According to G0W0@ωB97X-D3(BJ)//ωB97X-D3(BJ), gaseous MoHCl3 (name: trichlorohydridomolybdenum) (remark: not checked against measurements) has a negative of the energy of occupied level 1 relative to vacuum, counted from the highest, degenerate levels grouped of 9.3 eV, a negative of the energy of occupied level 2 relative to vacuum, counted from the highest, degenerate levels grouped of 12.1 eV, a negative of the energy of occupied level 3 relative to vacuum, counted from the highest, degenerate levels grouped of 12.4 eV, a negative of the energy of occupied level 4 relative to vacuum, counted from the highest, degenerate levels grouped of 12.4 eV, a negative of the energy of occupied level 5 relative to vacuum, counted from the highest, degenerate levels grouped of 12.7 eV and a negative of the energy of occupied level 6 relative to vacuum, counted from the highest, degenerate levels grouped of 12.8 eV.
At the G0W0@ωB97X-D3(BJ)//ωB97X-D3(BJ) level, gaseous Mo(CO)4(N2) (name: tetracarbonyl(dinitrogen)molybdenum) (remark: not checked against measurements) shows a negative of the energy of occupied level 1 relative to vacuum, counted from the highest, degenerate levels grouped of 8.0 eV, a negative of the energy of occupied level 2 relative to vacuum, counted from the highest, degenerate levels grouped of 8.1 eV, a negative of the energy of occupied level 3 relative to vacuum, counted from the highest, degenerate levels grouped of 13.7 eV, a negative of the energy of occupied level 4 relative to vacuum, counted from the highest, degenerate levels grouped of 14.3 eV, a negative of the energy of occupied level 5 relative to vacuum, counted from the highest, degenerate levels grouped of 14.9 eV and a negative of the energy of occupied level 6 relative to vacuum, counted from the highest, degenerate levels grouped of 15.3 eV.
According to G0W0@ωB97X-D3(BJ)//ωB97X-D3(BJ), gaseous VBr3 (name: vanadium tribromide) (remark: not checked against measurements) has a negative of the energy of occupied level 1 relative to vacuum, counted from the highest, degenerate levels grouped of 9.7 eV, a negative of the energy of occupied level 2 relative to vacuum, counted from the highest, degenerate levels grouped of 10.3 eV, a negative of the energy of occupied level 3 relative to vacuum, counted from the highest, degenerate levels grouped of 10.7 eV, a negative of the energy of occupied level 4 relative to vacuum, counted from the highest, degenerate levels grouped of 11.3 eV, a negative of the energy of occupied level 5 relative to vacuum, counted from the highest, degenerate levels grouped of 11.6 eV and a negative of the energy of occupied level 6 relative to vacuum, counted from the highest, degenerate levels grouped of 11.7 eV.
According to G0W0@ωB97X-D3(BJ)//ωB97X-D3(BJ), gaseous YCl3(CO) (name: carbonyltrichloroyttrium) (remark: not checked against measurements) has a negative of the energy of occupied level 1 relative to vacuum, counted from the highest, degenerate levels grouped of 11.6 eV, a negative of the energy of occupied level 2 relative to vacuum, counted from the highest, degenerate levels grouped of 11.8 eV, a negative of the energy of occupied level 3 relative to vacuum, counted from the highest, degenerate levels grouped of 12.3 eV, a negative of the energy of occupied level 4 relative to vacuum, counted from the highest, degenerate levels grouped of 12.8 eV, a negative of the energy of occupied level 5 relative to vacuum, counted from the highest, degenerate levels grouped of 16.8 eV and a negative of the energy of occupied level 6 relative to vacuum, counted from the highest, degenerate levels grouped of 18.8 eV.
At the G0W0@ωB97X-D3(BJ)//ωB97X-D3(BJ) level, gaseous Sn(NMe2)4 (name: tetrakis(dimethylamido)tin (TDMASn)) shows a negative of the energy of occupied level 1 relative to vacuum, counted from the highest, degenerate levels grouped of 7.9 eV.
At the G0W0@ωB97X-D3(BJ)//ωB97X-D3(BJ) level, gaseous cyclohexene shows a negative of the energy of occupied level 1 relative to vacuum, counted from the highest, degenerate levels grouped of 9.3 eV, a negative of the energy of occupied level 2 relative to vacuum, counted from the highest, degenerate levels grouped of 11.1 eV, a negative of the energy of occupied level 3 relative to vacuum, counted from the highest, degenerate levels grouped of 11.5 eV, a negative of the energy of occupied level 4 relative to vacuum, counted from the highest, degenerate levels grouped of 11.9 eV, a negative of the energy of occupied level 5 relative to vacuum, counted from the highest, degenerate levels grouped of 13.4 eV and a negative of the energy of occupied level 6 relative to vacuum, counted from the highest, degenerate levels grouped of 13.4 eV.
At the G0W0@ωB97X-D3(BJ)//ωB97X-D3(BJ) level, gaseous SnHCl3 (name: trichlorohydridotin) shows a negative of the energy of occupied level 1 relative to vacuum, counted from the highest, degenerate levels grouped of 12.2 eV.
At the G0W0@ωB97X-D3(BJ)//ωB97X-D3(BJ) level, gaseous Al(nPr)Cl2 (name: dichloro(propyl)aluminium) shows a negative of the energy of occupied level 1 relative to vacuum, counted from the highest, degenerate levels grouped of 10.7 eV.
According to G0W0@ωB97X-D3(BJ)//ωB97X-D3(BJ), gaseous Ge(OH)(hfac) (name: (hexafluoroacetylacetonato)(hydroxo)germanium) has a negative of the energy of occupied level 1 relative to vacuum, counted from the highest, degenerate levels grouped of 10.1 eV, a negative of the energy of occupied level 2 relative to vacuum, counted from the highest, degenerate levels grouped of 10.4 eV, a negative of the energy of occupied level 3 relative to vacuum, counted from the highest, degenerate levels grouped of 11.5 eV, a negative of the energy of occupied level 4 relative to vacuum, counted from the highest, degenerate levels grouped of 12.0 eV, a negative of the energy of occupied level 5 relative to vacuum, counted from the highest, degenerate levels grouped of 13.0 eV and a negative of the energy of occupied level 6 relative to vacuum, counted from the highest, degenerate levels grouped of 14.1 eV.
According to G0W0@ωB97X-D3(BJ)//ωB97X-D3(BJ), gaseous Co(CO)(NO)(OH2) (name: aqua(carbonyl)(nitrosyl)cobalt) (remark: not checked against measurements; spin-contaminated) has a negative of the energy of occupied level 1 relative to vacuum, counted from the highest, degenerate levels grouped of 7.3 eV, a negative of the energy of occupied level 2 relative to vacuum, counted from the highest, degenerate levels grouped of 7.6 eV, a negative of the energy of occupied level 3 relative to vacuum, counted from the highest, degenerate levels grouped of 7.7 eV, a negative of the energy of occupied level 4 relative to vacuum, counted from the highest, degenerate levels grouped of 7.9 eV, a negative of the energy of occupied level 5 relative to vacuum, counted from the highest, degenerate levels grouped of 8.6 eV and a negative of the energy of occupied level 6 relative to vacuum, counted from the highest, degenerate levels grouped of 9.0 eV.
According to G0W0@ωB97X-D3(BJ)//ωB97X-D3(BJ), gaseous CoCl2Br (name: bromodichlorocobalt) (remark: not checked against measurements) has a negative of the energy of occupied level 1 relative to vacuum, counted from the highest, degenerate levels grouped of 10.9 eV, a negative of the energy of occupied level 2 relative to vacuum, counted from the highest, degenerate levels grouped of 11.2 eV, a negative of the energy of occupied level 3 relative to vacuum, counted from the highest, degenerate levels grouped of 11.4 eV, a negative of the energy of occupied level 4 relative to vacuum, counted from the highest, degenerate levels grouped of 11.5 eV, a negative of the energy of occupied level 5 relative to vacuum, counted from the highest, degenerate levels grouped of 12.0 eV and a negative of the energy of occupied level 6 relative to vacuum, counted from the highest, degenerate levels grouped of 12.2 eV.
At the G0W0@ωB97X-D3(BJ)//ωB97X-D3(BJ) level, gaseous NbF5(AsH3) (name: (arsine)pentafluoroniobium) (remark: not checked against measurements) shows a negative of the energy of occupied level 1 relative to vacuum, counted from the highest, degenerate levels grouped of 11.7 eV, a negative of the energy of occupied level 2 relative to vacuum, counted from the highest, degenerate levels grouped of 14.2 eV, a negative of the energy of occupied level 3 relative to vacuum, counted from the highest, degenerate levels grouped of 14.5 eV, a negative of the energy of occupied level 4 relative to vacuum, counted from the highest, degenerate levels grouped of 14.8 eV, a negative of the energy of occupied level 5 relative to vacuum, counted from the highest, degenerate levels grouped of 15.1 eV and a negative of the energy of occupied level 6 relative to vacuum, counted from the highest, degenerate levels grouped of 15.4 eV.
At the G0W0@ωB97X-D3(BJ)//ωB97X-D3(BJ) level, gaseous CF2 (name: difluorocarbene) shows a negative of the energy of occupied level 1 relative to vacuum, counted from the highest, degenerate levels grouped of 12.2 eV, a negative of the energy of occupied level 2 relative to vacuum, counted from the highest, degenerate levels grouped of 16.7 eV, a negative of the energy of occupied level 3 relative to vacuum, counted from the highest, degenerate levels grouped of 17.2 eV and a negative of the energy of occupied level 4 relative to vacuum, counted from the highest, degenerate levels grouped of 19.4 eV.
At the G0W0@ωB97X-D3(BJ)//ωB97X-D3(BJ) level, gaseous AlCl2Br (name: bromodichloroaluminium) shows a negative of the energy of occupied level 1 relative to vacuum, counted from the highest, degenerate levels grouped of 11.4 eV.
According to G0W0@ωB97X-D3(BJ)//ωB97X-D3(BJ), gaseous CaF (name: calcium monofluoride) (remark: not checked against measurements) has a negative of the energy of occupied level 1 relative to vacuum, counted from the highest, degenerate levels grouped of 6.1 eV, a negative of the energy of occupied level 2 relative to vacuum, counted from the highest, degenerate levels grouped of 12.5 eV, a negative of the energy of occupied level 3 relative to vacuum, counted from the highest, degenerate levels grouped of 13.0 eV and a negative of the energy of occupied level 4 relative to vacuum, counted from the highest, degenerate levels grouped of 33.4 eV.
According to G0W0@ωB97X-D3(BJ)//ωB97X-D3(BJ), gaseous SiH3(vinyl) (name: vinylsilane) has a negative of the energy of occupied level 1 relative to vacuum, counted from the highest, degenerate levels grouped of 10.5 eV, a negative of the energy of occupied level 2 relative to vacuum, counted from the highest, degenerate levels grouped of 11.7 eV, a negative of the energy of occupied level 3 relative to vacuum, counted from the highest, degenerate levels grouped of 12.7 eV, a negative of the energy of occupied level 4 relative to vacuum, counted from the highest, degenerate levels grouped of 14.4 eV, a negative of the energy of occupied level 5 relative to vacuum, counted from the highest, degenerate levels grouped of 15.9 eV and a negative of the energy of occupied level 6 relative to vacuum, counted from the highest, degenerate levels grouped of 17.8 eV.
According to G0W0@ωB97X-D3(BJ)//ωB97X-D3(BJ), gaseous CF2ClBr (name: bromochlorodifluoromethane) has a negative of the energy of occupied level 1 relative to vacuum, counted from the highest, degenerate levels grouped of 11.6 eV, a negative of the energy of occupied level 2 relative to vacuum, counted from the highest, degenerate levels grouped of 13.0 eV, a negative of the energy of occupied level 3 relative to vacuum, counted from the highest, degenerate levels grouped of 13.0 eV, a negative of the energy of occupied level 4 relative to vacuum, counted from the highest, degenerate levels grouped of 13.9 eV, a negative of the energy of occupied level 5 relative to vacuum, counted from the highest, degenerate levels grouped of 16.1 eV and a negative of the energy of occupied level 6 relative to vacuum, counted from the highest, degenerate levels grouped of 16.1 eV.
According to G0W0@ωB97X-D3(BJ)//ωB97X-D3(BJ), gaseous Nb(NMe2)5 (name: pentakis(dimethylamido)niobium) (remark: not checked against measurements) has a negative of the energy of occupied level 1 relative to vacuum, counted from the highest, degenerate levels grouped of 7.2 eV, a negative of the energy of occupied level 2 relative to vacuum, counted from the highest, degenerate levels grouped of 8.1 eV, a negative of the energy of occupied level 3 relative to vacuum, counted from the highest, degenerate levels grouped of 8.5 eV, a negative of the energy of occupied level 4 relative to vacuum, counted from the highest, degenerate levels grouped of 10.1 eV, a negative of the energy of occupied level 5 relative to vacuum, counted from the highest, degenerate levels grouped of 10.5 eV and a negative of the energy of occupied level 6 relative to vacuum, counted from the highest, degenerate levels grouped of 11.1 eV.
At the G0W0@ωB97X-D3(BJ)//ωB97X-D3(BJ) level, gaseous HfO (name: hafnium monoxide) (remark: not checked against measurements) shows a negative of the energy of occupied level 1 relative to vacuum, counted from the highest, degenerate levels grouped of 7.8 eV, a negative of the energy of occupied level 2 relative to vacuum, counted from the highest, degenerate levels grouped of 11.6 eV, a negative of the energy of occupied level 3 relative to vacuum, counted from the highest, degenerate levels grouped of 11.6 eV and a negative of the energy of occupied level 4 relative to vacuum, counted from the highest, degenerate levels grouped of 26.7 eV.
At the G0W0@ωB97X-D3(BJ)//ωB97X-D3(BJ) level, gaseous AlFI2 (name: fluorodiiodoaluminium) shows a negative of the energy of occupied level 1 relative to vacuum, counted from the highest, degenerate levels grouped of 10.2 eV.
According to G0W0@ωB97X-D3(BJ)//ωB97X-D3(BJ), gaseous InH2(NHMe) (name: dihydrido(methylamido)indium) has a negative of the energy of occupied level 1 relative to vacuum, counted from the highest, degenerate levels grouped of 8.6 eV.
At the G0W0@ωB97X-D3(BJ)//ωB97X-D3(BJ) level, gaseous GeHF2Cl (name: chlorodifluorogermane) shows a negative of the energy of occupied level 1 relative to vacuum, counted from the highest, degenerate levels grouped of 12.9 eV, a negative of the energy of occupied level 2 relative to vacuum, counted from the highest, degenerate levels grouped of 13.0 eV, a negative of the energy of occupied level 3 relative to vacuum, counted from the highest, degenerate levels grouped of 13.9 eV, a negative of the energy of occupied level 4 relative to vacuum, counted from the highest, degenerate levels grouped of 15.2 eV, a negative of the energy of occupied level 5 relative to vacuum, counted from the highest, degenerate levels grouped of 15.2 eV and a negative of the energy of occupied level 6 relative to vacuum, counted from the highest, degenerate levels grouped of 15.5 eV.
According to G0W0@ωB97X-D3(BJ)//ωB97X-D3(BJ), gaseous BCl2(Me-amd) (name: dichloro(N,N'-dimethylacetamidinato)borane) has a negative of the energy of occupied level 1 relative to vacuum, counted from the highest, degenerate levels grouped of 9.0 eV, a negative of the energy of occupied level 2 relative to vacuum, counted from the highest, degenerate levels grouped of 10.3 eV, a negative of the energy of occupied level 3 relative to vacuum, counted from the highest, degenerate levels grouped of 10.7 eV, a negative of the energy of occupied level 4 relative to vacuum, counted from the highest, degenerate levels grouped of 10.9 eV, a negative of the energy of occupied level 5 relative to vacuum, counted from the highest, degenerate levels grouped of 11.8 eV and a negative of the energy of occupied level 6 relative to vacuum, counted from the highest, degenerate levels grouped of 12.8 eV.
According to G0W0@ωB97X-D3(BJ)//ωB97X-D3(BJ), gaseous CF3 (name: trifluoromethyl radical) (remark: not checked against measurements) has a negative of the energy of occupied level 1 relative to vacuum, counted from the highest, degenerate levels grouped of 11.3 eV, a negative of the energy of occupied level 2 relative to vacuum, counted from the highest, degenerate levels grouped of 16.2 eV, a negative of the energy of occupied level 3 relative to vacuum, counted from the highest, degenerate levels grouped of 16.8 eV, a negative of the energy of occupied level 4 relative to vacuum, counted from the highest, degenerate levels grouped of 17.7 eV, a negative of the energy of occupied level 5 relative to vacuum, counted from the highest, degenerate levels grouped of 19.2 eV and a negative of the energy of occupied level 6 relative to vacuum, counted from the highest, degenerate levels grouped of 20.3 eV.
According to G0W0@ωB97X-D3(BJ)//ωB97X-D3(BJ), gaseous ZnCp (name: (cyclopentadienyl)zinc) (remark: not checked against measurements) has a negative of the energy of occupied level 1 relative to vacuum, counted from the highest, degenerate levels grouped of 7.8 eV, a negative of the energy of occupied level 2 relative to vacuum, counted from the highest, degenerate levels grouped of 8.7 eV, a negative of the energy of occupied level 3 relative to vacuum, counted from the highest, degenerate levels grouped of 13.1 eV, a negative of the energy of occupied level 4 relative to vacuum, counted from the highest, degenerate levels grouped of 13.6 eV, a negative of the energy of occupied level 5 relative to vacuum, counted from the highest, degenerate levels grouped of 13.7 eV and a negative of the energy of occupied level 6 relative to vacuum, counted from the highest, degenerate levels grouped of 13.9 eV.
At the G0W0@ωB97X-D3(BJ)//ωB97X-D3(BJ) level, gaseous SiMe3(OH) (name: hydroxytrimethylsilane) shows a negative of the energy of occupied level 1 relative to vacuum, counted from the highest, degenerate levels grouped of 10.6 eV, a negative of the energy of occupied level 2 relative to vacuum, counted from the highest, degenerate levels grouped of 10.9 eV, a negative of the energy of occupied level 3 relative to vacuum, counted from the highest, degenerate levels grouped of 12.6 eV, a negative of the energy of occupied level 4 relative to vacuum, counted from the highest, degenerate levels grouped of 13.7 eV, a negative of the energy of occupied level 5 relative to vacuum, counted from the highest, degenerate levels grouped of 14.0 eV and a negative of the energy of occupied level 6 relative to vacuum, counted from the highest, degenerate levels grouped of 14.4 eV.
According to G0W0@ωB97X-D3(BJ)//ωB97X-D3(BJ), gaseous Au(PMe3) (name: (trimethylphosphine)gold) (remark: not checked against measurements) has a negative of the energy of occupied level 1 relative to vacuum, counted from the highest, degenerate levels grouped of 5.6 eV, a negative of the energy of occupied level 2 relative to vacuum, counted from the highest, degenerate levels grouped of 8.7 eV, a negative of the energy of occupied level 3 relative to vacuum, counted from the highest, degenerate levels grouped of 9.0 eV, a negative of the energy of occupied level 4 relative to vacuum, counted from the highest, degenerate levels grouped of 9.8 eV, a negative of the energy of occupied level 5 relative to vacuum, counted from the highest, degenerate levels grouped of 10.1 eV and a negative of the energy of occupied level 6 relative to vacuum, counted from the highest, degenerate levels grouped of 11.8 eV.
According to G0W0@ωB97X-D3(BJ)//ωB97X-D3(BJ), gaseous Fe(CO)4(NH3) (name: amminetetracarbonyliron) (remark: not checked against measurements) has a negative of the energy of occupied level 1 relative to vacuum, counted from the highest, degenerate levels grouped of 7.4 eV, a negative of the energy of occupied level 2 relative to vacuum, counted from the highest, degenerate levels grouped of 8.6 eV, a negative of the energy of occupied level 3 relative to vacuum, counted from the highest, degenerate levels grouped of 13.3 eV, a negative of the energy of occupied level 4 relative to vacuum, counted from the highest, degenerate levels grouped of 14.0 eV, a negative of the energy of occupied level 5 relative to vacuum, counted from the highest, degenerate levels grouped of 14.1 eV and a negative of the energy of occupied level 6 relative to vacuum, counted from the highest, degenerate levels grouped of 15.1 eV.
According to G0W0@ωB97X-D3(BJ)//ωB97X-D3(BJ), gaseous CF3Cl (name: chlorotrifluoromethane) has a negative of the energy of occupied level 1 relative to vacuum, counted from the highest, degenerate levels grouped of 13.1 eV, a negative of the energy of occupied level 2 relative to vacuum, counted from the highest, degenerate levels grouped of 15.2 eV, a negative of the energy of occupied level 3 relative to vacuum, counted from the highest, degenerate levels grouped of 16.0 eV, a negative of the energy of occupied level 4 relative to vacuum, counted from the highest, degenerate levels grouped of 16.7 eV and a negative of the energy of occupied level 5 relative to vacuum, counted from the highest, degenerate levels grouped of 17.7 eV.
At the G0W0@ωB97X-D3(BJ)//ωB97X-D3(BJ) level, gaseous RhBr4 (name: rhodium tetrabromide) (remark: not checked against measurements) shows a negative of the energy of occupied level 1 relative to vacuum, counted from the highest, degenerate levels grouped of 9.7 eV, a negative of the energy of occupied level 2 relative to vacuum, counted from the highest, degenerate levels grouped of 10.0 eV, a negative of the energy of occupied level 3 relative to vacuum, counted from the highest, degenerate levels grouped of 10.2 eV, a negative of the energy of occupied level 4 relative to vacuum, counted from the highest, degenerate levels grouped of 10.5 eV, a negative of the energy of occupied level 5 relative to vacuum, counted from the highest, degenerate levels grouped of 10.7 eV and a negative of the energy of occupied level 6 relative to vacuum, counted from the highest, degenerate levels grouped of 10.7 eV.
According to G0W0@ωB97X-D3(BJ)//ωB97X-D3(BJ), gaseous HfCl4(NMe3) (name: tetrachloro(trimethylamine)hafnium) (remark: not checked against measurements) has a negative of the energy of occupied level 1 relative to vacuum, counted from the highest, degenerate levels grouped of 11.0 eV, a negative of the energy of occupied level 2 relative to vacuum, counted from the highest, degenerate levels grouped of 11.1 eV, a negative of the energy of occupied level 3 relative to vacuum, counted from the highest, degenerate levels grouped of 11.6 eV, a negative of the energy of occupied level 4 relative to vacuum, counted from the highest, degenerate levels grouped of 12.0 eV, a negative of the energy of occupied level 5 relative to vacuum, counted from the highest, degenerate levels grouped of 12.1 eV and a negative of the energy of occupied level 6 relative to vacuum, counted from the highest, degenerate levels grouped of 12.4 eV.
According to G0W0@ωB97X-D3(BJ)//ωB97X-D3(BJ), gaseous MoCpCl(CO)3 (name: tricarbonylchloro(cyclopentadienyl)molybdenum) (remark: not checked against measurements) has a negative of the energy of occupied level 1 relative to vacuum, counted from the highest, degenerate levels grouped of 7.9 eV, a negative of the energy of occupied level 2 relative to vacuum, counted from the highest, degenerate levels grouped of 8.1 eV, a negative of the energy of occupied level 3 relative to vacuum, counted from the highest, degenerate levels grouped of 9.8 eV, a negative of the energy of occupied level 4 relative to vacuum, counted from the highest, degenerate levels grouped of 10.1 eV, a negative of the energy of occupied level 5 relative to vacuum, counted from the highest, degenerate levels grouped of 10.5 eV and a negative of the energy of occupied level 6 relative to vacuum, counted from the highest, degenerate levels grouped of 10.8 eV.